[r²SCAN-D4//ωB97X-D3(BJ)] abstraction reaction Pt(CH3)2(CO)2 + OH → Pt(CH2)(CH3)(CO)2 + H2O in the gas phase (remark: the same calculation in ωB97M-V missed its lab check on transition metals' reaction enthalpies): heat of reaction ΔH at 298 K = -91.2 kJ/mol
[DD-r²SCAN] 4H-carborundum, Ti–vacancy complex (Ti_Si–V_C), in its lowest form at each charge (remark: the spin is unsure; not checked against measurements): algebraically smallest eigenvalue of Pij, the elastic dipole tensor, in the 0 charge state (positive if the crystal expands) = -8.2 eV, intermediate principal elastic dipole component, charge 0 (sign convention: positive = expansive) = -2.1 eV, largest principal value of the elastic dipole tensor in charge state 0 (positive for lattice expansion) = 12.8 eV
[DD-PBE0 on HSE06 geometries] zinc-blende Si0.5Ge0.5, Si-site Nb, an ordered alloy, charge -1, spin 1, about Td symmetry, nucleus: Si with 4 Ge at 2.39 to 2.40 Å, 7.87 Å from the atom with the most spin, mean of 12 alike: net unpaired spin inside the atomic Voronoi polyhedron = 0.001 electrons
[binary-encounter-Bethe (BEB) theory on G0W0 levels//ωB97X-D3(BJ)] gaseous BCl2(OEt), name: dichloro(ethoxy)borane (remark: not checked against measurements): σ_ion (total, electron impact, 100 eV) = 15.0 Å², σ_ion (total, electron impact, 200 eV) = 11.9 Å², σ_ion (total, electron impact, 500 eV) = 6.99 Å², σ_ion (total, electron impact, 1000 eV) = 4.24 Å²
[TASK on r²SCAN geometries] ZnTe (space group F-43m) doped with P to 1.1×10²¹ cm⁻³ (6.25% substitution of Te), periodic array of neutral dopants, at the undoped r2SCAN+rVV10 lattice, no spin-orbit coupling (remark: the same calculation in HSE06 missed its lab check): calculated hole-induced band gap change in the pristine host (jellium model, equal carrier density) = 0.024 eV, shift of the absorption edge to higher energy in the dopant-free host with the same number of holes in jellium = 0.474 eV, optical effective mass of the undoped host with the same number of holes in a jellium background = 0.542 m₀, unscreened plasma energy of the undoped host at the same hole concentration with a jellium background = 1.68 eV
[rev-vdW-DF2//r²SCAN+rVV10] fluorinated α-Al2O3(0001), θ(F) = 15.3 nm⁻², reaction Al(CF3COO)* + F* + CF3COOH(g) → Al(CF3COO)2* + HF(g) at a top Al atom (originally bonded to 3 O and 3 F), 1.37 nm² cell (remark: not checked against measurements; a state may be metastable): ΔE of ligand uptake = 1.01 eV
[RPBE//rev-vdW-DF2] hydrogen transfer to the surface (SiHCl3* → SiCl3* + H*) on Si-terminated C54-TiSi2(111) with an initial I adatom density of 5.9 nm⁻², 1.36 nm² cell (remark: the layer has a lower arrangement that the search missed; the barrier may be too high, as the path starts above the reactants' lowest state; the surface itself rearranges; the layer rearranges into a higher form than its reference, and a lower one may exist): transition-state energy relative to the gas-phase reactant = 3.00 eV
[r²SCAN+rVV10] initially bare ZrN(100), after replacing 2.4 N per nm² by 2 O each, 0.84 nm² cell (remark: a rebuilt layer, which a real surface needn't reach): work function Φ = 3.20 eV, change in work function from the unmodified surface = 0.91 eV
[transition-state theory on rev-vdW-DF2//r²SCAN+rVV10] Ir(111) with 8.8×10¹⁴ O/cm² on its terrace, etch step *IrO2 + *O → IrO3(g) (the Ir is an adatom, and takes O from the terrace), 1.02 nm² cell (remark: not checked against measurements; a higher saddle may lie on the way; its electronic state is in doubt; the products lie above the transition state): base-10 logarithm of the rate constant over the barrier, in s⁻¹, at 25 °C = 1.7, base-10 logarithm of the rate constant over the barrier, in s⁻¹, at 250 °C = 6.5, base-10 logarithm of the rate constant over the barrier, in s⁻¹, at 600 °C = 9.1
[r2SCAN meta-GGA] metallic rhodium in Fm-3m, interstitial-substitutional C-F pair, with F replacing Rh and displaced from the ideal lattice site,, 108-site supercell: distance between the carbon and fluorine atoms in the most energetically favorable arrangement found = 2.52 Å
[PBE0-D3(BJ)//ωB97X-D3(BJ)] homogeneous gas reaction WO2Cl2 + HCOOH → WO(HCOO)(OH)Cl2 (addition route) (remark: not checked against measurements; part of the path wasn't followed, so the barrier may be higher): ΔHTS (298 K, singlet, step 1 of 2, vs. separated reactants) = -36.1 kJ/mol
[r²SCAN molecular dynamics] boron nitride in F-43m, B primary knock-on atom (PKA), bonded to 4 N, 184-atom cell at 0 K, kicked along [0.27 -0.77 1], 48° from pointing at a bonded neighbour, on a line that passes 0.6 Å from the B atom 2.5 Å ahead (remark: not checked against measurements): displacement threshold Td for residual damage of any type = 112 eV, Ed (Frenkel defect, not necessarily of the primary knock-on atom) = 112 eV